{"formula": "Mo(110), with half a layer of O in threefold hollows (2×1)", "case": "surface Mo atom (bonded to H, O and 10 Mo; 1.1 Å below the adsorbate-free surface's top heavy atom) beside intact adsorbed SiH4, coverage 0.89 per nm²", "xc": "r2SCAN+rVV10", "remark": "at best metastable, as a reacted form is lower", "internuclear distance of the molybdenum-hydrogen bond [Å]": 1.98, "internuclear distance of the molybdenum-oxygen bond [Å]": 2.09, "smallest bonded Mo–Mo distance [Å]": 2.61, "largest bond length d(Mo–Mo) [Å]": 3.22}